First-principles data

Within PBE+U, rutile-type cobalt(II) fluoride (at the lattice parameters of MnF₂) is found to have a computed electronic band gap of 3.48 eV.
C₇Si₆Sn (R3m, No. 160) was studied in GGA-PBE, where its a-axis lattice constant equals 3.165 Å, its c lattice constant equals 54.62 Å, its theoretical density equals 3.902 g/cm3, its avg. NN distance rNN equals 1.906 Å, its shortest C–neighbor distance in the first coordination shell equals 1.849 Å and its d_max from C to its first coordination shell equals 2.057 Å.
InN₄ScY₂ (Pmmm, No. 47) was studied in PET-MAD-S 1.6 (machine-learned potential), where its modulus of rigidity (Hill average) equals 117.2 GPa, its E_Hill equals 286.3 GPa, its Voigt-Reuss-Hill Poisson ratio ν_VRH equals 0.221, its longitudinal wave velocity of the polycrystalline aggregate equals 7.334 km s⁻¹, its transverse wave speed cT in a polycrystalline solid equals 4.388 km s⁻¹ and its ΘD (elastic) equals 608.3 K.
A free-standing 2D crystal of BrCdI (in-plane εxx = εyy = +1.6%) was studied in r²SCAN (remark: doubtful), where its VBM depth below vacuum equals 6.99 eV.
Within HSE, CuLaS₂ (P2₁/c, No. 14) (uniaxially strained by +2% along [010], zero transverse strain) is found to have a computed electronic band gap of 2.16 eV.
Within AM05, Hg₂STe₂Zn (P3m1, No. 156) is found to have a computed electronic band gap of 0.00 eV.
Within GGA-PBEsol, O₄SiSn (P2₁, No. 4) is found to have a me* of 0.53 m₀.
MoO₆W (Imma, No. 74) (uniaxially strained by +1.5% along [010], zero transverse strain) was studied in AM05 (remark: doubtful: the gap is so narrow that the bands may be crossed or inverted), where its computed minimum direct band gap equals 0.035 eV.
CuOSbSe (R3m, No. 160) (P = 8 GPa) was studied in GW (G₀W₀@PBE), where its computed minimum direct band gap equals 1.568 eV.
Al₃AsP₂ (Imm2, No. 44) was studied in GGA-PBEsol, where its computed minimum direct band gap equals 1.455 eV.
CsF₆GeNa (F4̄3m, No. 216) was studied in PET-MAD-S 1.6 (machine-learned potential), where its modulus of rigidity (Hill average) equals 11.01 GPa, its E_Hill equals 29.35 GPa, its single-crystal elastic constant C11 equals 38.39 GPa, its single-crystal elastic constant C12 equals 24.84 GPa, its single-crystal elastic constant C44 equals 15.24 GPa and its Voigt-Reuss-Hill Poisson ratio ν_VRH equals 0.333.
Within SevenNet-l3i5 (machine-learned potential), BaCaO₆Zr₂ (Amm2, No. 38) is found to have a lowest optical phonon frequency at Γ (imaginary shown as negative) of -93.86 cm^-1.
Within GGA-PBEsol, Heusler TiCo2Sn (Fm-3m) (remark: doubtful: the average over energy may be far from the value at the Fermi level itself, and can even change the other way) is found to have a spin polarization P close to the Fermi level of 57.01 %.
In2O2ClBr (Pmm2) (+0.75% shear strain between [100] and [001]) was studied in PBE+D3(BJ), where its energy relative to the unstrained structure equals 0.047 meV atom⁻¹ and its σ_shear equals 0.093 GPa.
MgO₄Zn₃ (Cm, No. 8) (-1% [001] uniaxial strain) was studied in SevenNet-l3i5 (machine-learned potential), where its atomic volume equals 12.3 Å^3/atom.
NiPtS₂ (Pmmm, No. 47) ((001) biaxial strain, ε = -1.5%) was studied in GGA-PBE, where its density of states within about 0.2 eV of the Fermi energy equals 0.236 states/eV per atom, its energy relative to the unstrained structure equals 3.820 meV atom⁻¹ and its mean in-plane stress (negative in compression) equals -2.270 GPa.